Calculated properties

rev-vdW-DF2 predicts that Ni(iPr-amd)2 adsorbed on Al/Ni-terminated NiAl(110) precovered with 2.4 CH3 per nm² (1.64 nm² cell, iPr-amd: N,N'-diisopropylacetamidinate) has a shortest bond from adsorbate N to surface Al of 2.11 Å, a longest C-C bond length within the adsorbate of 1.53 Å, a longest Ni-N bond length within the adsorbate of 2.03 Å and a longest C-N bond length within the adsorbate of 1.52 Å.
r2SCAN+rVV10 predicts that clean alpha-phase Al$_{2}$O$_{3}$(0001) substrate after SiH$_{3}$(NiPr$_{2}$) adsorption (0.73 intact molecules per nm²) (remark: at best metastable, as a reacted form is lower in r2SCAN+rVV10) has a shortest bond from adsorbate N to surface Al of 2.04 Å, a largest change in Si-N bond length on adsorption of 0.102 Å, a largest change in C-N bond length on adsorption of 0.074 Å and a largest change in Si-H bond length on adsorption of -0.015 Å.